Crystal	Space group	Case	Theory	Formation enthalpy [eV]
trigonal SnSiGe2	P3m1, no. 156	neutral vacancy on the germanium sublattice (VGe) (site 2 of 4), supercell size: 32 atoms, reference: pure elements	SevenNet-l3i5 (machine-learned potential)	1.75
BaSr2Ti3O9	P4/mmm	neutral O vacancy (site 1 of 4), 30-atom cell, from the pure elements	PBEsol	5.44